First-principles data

Rb$_4$In$_4$As$_3$P in No. 1
functional: r²SCAN
formation energy: -0.56 eV/atom

MgGeO$_2$ in No. 8
functional: r2SCAN+rVV10
formation energy: -2.00 eV/atom

MnIr$_2$Al$_4$ in No. 166
functional: BEEF-vdW
formation energy: -0.73 eV/atom

Zn$_7$Se$_6$Te in No. 160
functional: vdW-DF
remark: doubtful: it includes the strain energy of another functional's geometry
formation energy: -0.64 eV/atom

CsNa$_2$As in No. 160
functional: HSE
formation energy: -0.41 eV/atom

CaCuBi in No. 216
functional: BLYP
remark: doubtful: it includes the strain energy of another functional's geometry
formation energy: -0.52 eV/atom

Zr8Nb in I4/mmm
functional: MACE-MPA-0 (machine-learned potential)
formation energy: 0.08 eV/atom

MnCo$_2$Pd$_4$Pt in No. 42
functional: MACE-MPA-0 (machine-learned potential)
formation energy: -0.05 eV/atom

NbW$_2$S$_3$Te$_3$ in No. 8
functional: optB88-vdW
remark: doubtful: it includes the strain energy of another functional's geometry
formation energy: -0.60 eV/atom

Ti$_2$AlO in No. 194
functional: WC
formation energy: -1.65 eV/atom

Co3Pt2Cu in C2/m
functional: r²SCAN
formation energy: -0.08 eV/atom

RhSnTe in No. 14
functional: r²SCAN
formation energy: -0.53 eV/atom

Co3PtNi2 in P3m1
functional: LDA
formation energy: 0.07 eV/atom

Mo$_2$CoNiSi$_2$ in No. 216
functional: PET-OMat-S (machine-learned potential)
formation energy: -0.08 eV/atom

LaPtGeSi in No. 63
functional: optB88-vdW
formation energy: -0.96 eV/atom

In$_6$AsSb$_5$ in No. 25
functional: GGA-PBEsol
formation energy: -0.09 eV/atom